Computed values

crystal, symmetry, system, functional, remark, result
HfO2, "Pca21, #29", "Lu-on-Hf substitution (LuHf), net spin moment: 2 μB for charge +1, 1 μB for charge 0", HISS, the same atoms are lower as another defect, offset ΔQ of the potential energy curve minima for charge states +1 and 0 3.53 amu^½ Å; maximum atomic displacement between charge states +1 and 0 0.16 angstrom
4H-SiC, -, "Mg-on-Si substitution (MgSi), at a cubic (k) Si lattice site, total spin moment 3 μB in the +1 charge state and 2 μB in the 0 charge state", DD-r2SCAN, -, offset ΔQ of the potential energy curve minima for charge states +1 and 0 0.76 amu^½ Å; maximum atomic displacement between charge states +1 and 0 0.05 angstrom
Si, -, "substitutional In impurity complexed with a substitutional Au impurity (InSi–AuSi), net spin moment: 2 μB for charge 0, 1 μB for charge -1", HISS, the spin is unsure, offset ΔQ of the potential energy curve minima for charge states 0 and -1 2.40 amu^½ Å; maximum atomic displacement between charge states 0 and -1 0.13 angstrom
InGaZnO4, "P2/m, #10", "O vacancy complexed with a Zn-on-Ga antisite (VO–ZnGa), ordered cation arrangement, O site bonded to 2 Ga and 2 Zn at 1.99 Å on average, net magnetization 1 μB (q = 0), 0 μB (q = -1)", r2SCAN, one charge is never the lowest (negative U); one charge would lose its carrier to a band, offset ΔQ of the potential energy curve minima for charge states 0 and -1 4.73 amu^½ Å; maximum atomic displacement between charge states 0 and -1 0.30 angstrom
alpha-quartz SiO2, -, "O vacancy complexed with a Hf-on-Si substitution (VO–HfSi), net spin moment: 1 μB for charge +1, 0 μB for charge 0", r2SCAN, one charge is never the lowest (negative U), offset ΔQ of the potential energy curve minima for charge states +1 and 0 2.56 amu^½ Å; maximum atomic displacement between charge states +1 and 0 0.31 angstrom
wurtzite GaN, P63mc, "Os on Ga's site, net spin 2 μB at charge +3 and 1 μB at charge +2", DD-r2SCAN, -, offset ΔQ of the potential energy curve minima for charge states +3 and +2 1.73 amu^½ Å; maximum atomic displacement between charge states +3 and +2 0.08 angstrom
alpha-Al2O3, R-3c, "Os on Al's site, net spin 2 μB at charge +3 and 3 μB at charge +2", HSE06, -, offset ΔQ of the potential energy curve minima for charge states +3 and +2 1.10 amu^½ Å; maximum atomic displacement between charge states +3 and +2 0.11 angstrom
interstitial H near the interface of SiO2 on 4H-SiC(1-100), -, "5.6 Å into the amorphous SiO2 from interface 2, bonded to 1 O at charge +1, bonded to 1 Si at charge -1", HSE06, "one site in one model; a metastable level; the H stays a proton, with its electrons on the stack's own atoms; this method missed its lab check; includes rebonding", "total mass-weighted displacement, 0/-1 7.4 amu^½ Å"
monoclinic ZrO2, "P21/c, #14", "S-on-O substitution (SO), O site with 3 Zr ligands, mean bond length 2.09 Å, net spin moment 0 μB when the charge is +6 and 1 μB when it is +5, metastable geometry at charge +5", HSE06, it has rearranged away from the named sites; one charge is never the lowest (negative U); an unsure charge correction, offset ΔQ of the potential energy curve minima for charge states +6 and +5 1.79 amu^½ Å; maximum atomic displacement between charge states +6 and +5 0.13 angstrom
monoclinic Ga2O3, -, "C at an interstitial site (C_i), spin magnetic moments of 0 and 1 μB in charge states 0 and -1, respectively, metastable in charge state 0", HISS, -, offset ΔQ of the potential energy curve minima for charge states 0 and -1 7.69 amu^½ Å; maximum atomic displacement between charge states 0 and -1 1.34 angstrom
beta-Si3N4, -, "Si vacancy (VSi), net spin moment: 0 μB for charge -2, 1 μB for charge -3", r2SCAN, -, offset ΔQ of the potential energy curve minima for charge states -2 and -3 4.04 amu^½ Å; maximum atomic displacement between charge states -2 and -3 0.89 angstrom
interstitial H near the interface of amorphous Al2O3 on amorphous InGaZnO4, -, "1.7 Å into the amorphous InGaZnO4 from interface 2, bonded to 1 O at charge +1, bonded to 1 In at charge -1", HSE06, one site in one model; one charge is only metastable; the glass itself may hold the carrier; this method missed its lab check; includes rebonding, "total mass-weighted displacement, +1/-1 20.9 amu^½ Å"